At the r²SCAN+rVV10 level, the LaAlO₃ (101̄4)/CuZn (110) interface (remark: this method failed a lab check: a work of adhesion's change between two substrates) shows a W_sep of 0.87 J m⁻², a W_adh (upper limit 2 × metal surface energy) of 0.87 J m⁻² and a wetting angle of 118 degrees.
According to r²SCAN+rVV10, GaAs (110)/Ge (110), lattice match 2 has a W_sep of 1.54 J m⁻², a minimum film–substrate interatomic distance of 2.45 Å and an interface dipole energy of 0.03 eV.
According to r²SCAN+rVV10, Cu₂SnTe₃ (010)/MoP (101̄1) has a W_sep of 1.83 J m⁻², a shortest distance across the interface of 2.34 Å and a Φ(film) − Φ(substrate) of 0.32 eV.
At the r²SCAN+rVV10 level, the C54-type TiSi₂ (001)/AgMg (110) interface shows a W_sep of 1.95 J m⁻², a W_adh (upper limit 2 × metal surface energy) of 1.95 J m⁻², a wetting angle of 38 degrees and a film–substrate separation of 2.33 Å.
According to r²SCAN+rVV10, Im-3m Ta(111) on P63/m Ca5P3O12F(0001) (remark: this method failed a lab check: work of separation) has a W_sep of 1.35 J m⁻².
According to r²SCAN+rVV10, the Pt₂Si (112)/TiN (001) interface has a W_sep of 1.92 J m⁻², a W_adh (upper limit 2 × metal surface energy) of 1.92 J m⁻², a wetting angle of 85 degrees and a film–substrate separation of 2.59 Å.
According to r²SCAN+rVV10, Sb₂S₃ (100)/BiFeO₃ (112̄0) has a W_sep of 0.59 J m⁻², a shortest distance across the interface of 2.15 Å and an interface dipole potential of -0.34 eV.
At the r²SCAN+rVV10 level, the BP (110)/Ce (001) interface (remark: this method failed its lab check) shows a W_sep of 2.78 J m⁻², a W_adh (upper limit 2 × metal surface energy) of 2.78 J m⁻² and a wetting angle of 26 degrees.